DFT (r2SCAN) predicts that Cr at the (11-21)[1-100] symmetric tilt grain boundary in hcp Ru (most stable site, one solute atom per 0.84 nm²) has a nearest Ru neighbour distance from the Cr solute of 2.50 angstrom, a net atomic charge of the Cr solute (Bader) of 0.86 e, a Hirshfeld magnetic moment on the Cr solute atom of 2.04 μ_B and an atomic volume of the Cr solute (Voronoi) of 13.5 Å3.